Calculated properties

Within GGA-PBE, the V_{Si}× defect (site 1 of 6) in TaMoPt₄Si₆ in Pm (24-atom cell) is found to have an average outward displacement of the defect's nearest neighbors of -0.027 Å and a displacement d_max of the most displaced host atom of 0.179 Å.
Within GGA-PBE, a neutral In vacancy in corundum-type In2O3 in R-3c (30-atom cell) is found to have an average outward displacement of the defect's nearest neighbors of 0.220 Å and a displacement d_max of the most displaced host atom of 0.257 Å.
Within GGA-PBEsol, the V_{Li}× defect in LiCu₃O₂ in R-3m (24-atom cell) is found to have an average outward displacement of the defect's nearest neighbors of -0.113 Å and a displacement d_max of the most displaced host atom of 0.113 Å.
Within GGA-PBEsol, the V_{Sn}× defect (site 3 of 3) in ordered Sn₀.₅Si₀.₅C in P3m1 (36-atom cell) is found to have an average outward displacement of the defect's nearest neighbors of -0.029 Å and a displacement d_max of the most displaced host atom of 0.159 Å.